DFT results

PBEsol run on a single Pb adatom on W(110) (remark: the same calculation in r2SCAN+rVV10 missed its lab check on metal adatoms) finished: ΔE_ads from the free atom (negative = exothermic) = -4.403 eV
rev-vdW-DF2 run on single Ti adatom on graphene under 3% of biaxial tension (remark: the same calculation in r2SCAN+rVV10 missed its lab check on metal adatoms; a closer site of lower spin may have been missed) finished: ΔE_ads from the free atom (negative = exothermic) = -2.092 eV